First-principles data

## trigonal Ru2Ni (P-3m1), +2.4% biaxial strain in the (0001) plane, other dimensions held
DFT-PBEsol results
resistivity times mean free path, ρλ (in the basal plane): 3.885 10⁻¹⁶ Ω m²
resistivity times mean free path, ρλ (along c): 6.671 10⁻¹⁶ Ω m²
energy relative to the unstrained cell: 30.87 meV/atom
mean in-plane stress, positive in tension: 15.39 GPa

## L11 PtPd (R-3m)
SOGGA results
resistivity times mean free path, ρλ (in the basal plane): 3.981 10⁻¹⁶ Ω m²
resistivity times mean free path, ρλ (along c): 4.266 10⁻¹⁶ Ω m²

## tetragonal Ta2CuAl (I4/mmm)
DFT-PBEsol results
resistivity times mean free path, ρλ (in the basal plane): 8.333 10⁻¹⁶ Ω m²
resistivity times mean free path, ρλ (along c): 29.37 10⁻¹⁶ Ω m²
Poisson's ratio (Hill average): 0.328

## tetragonal TaRuN (P4/nmm)
DFT-PBEsol results
resistivity times mean free path, ρλ (in the basal plane): 6.648 10⁻¹⁶ Ω m²
resistivity times mean free path, ρλ (along c): 24.65 10⁻¹⁶ Ω m²
Poisson's ratio (Hill average): 0.278
longitudinal speed of sound in a polycrystal: 6.242 km/s
transverse speed of sound in a polycrystal: 3.460 km/s
elastic Debye temperature: 504.4 K

## Mo2C (P-3m1), on the lattice of Ta2C
SG4 results
resistivity times mean free path, ρλ (in the basal plane): 9.016 10⁻¹⁶ Ω m²
resistivity times mean free path, ρλ (along c): 6.406 10⁻¹⁶ Ω m²

## tetragonal YRhCuSi2 (I-4m2)
DFT-PBEsol results
resistivity times mean free path, ρλ (in the basal plane): 13.83 10⁻¹⁶ Ω m²
resistivity times mean free path, ρλ (along c): 7.530 10⁻¹⁶ Ω m²
Poisson's ratio (Hill average): 0.307
longitudinal speed of sound in a polycrystal: 5.935 km/s
transverse speed of sound in a polycrystal: 3.131 km/s
elastic Debye temperature: 416.3 K

## PtPd3 (P-6m2)
DFT-r2SCAN results
resistivity times mean free path, ρλ (in the basal plane): 4.166 10⁻¹⁶ Ω m²
resistivity times mean free path, ρλ (along c): 8.831 10⁻¹⁶ Ω m²
energy relative to the Pm-3m structure: 24.37 meV/atom

## tetragonal V2Ru3 (I4/mmm)
DFT-PBEsol results
resistivity times mean free path, ρλ (in the basal plane): 9.736 10⁻¹⁶ Ω m²
resistivity times mean free path, ρλ (along c): 24.52 10⁻¹⁶ Ω m²
Poisson's ratio (Hill average): 0.329
longitudinal speed of sound in a polycrystal: 6.332 km/s
transverse speed of sound in a polycrystal: 3.195 km/s
elastic Debye temperature: 449.6 K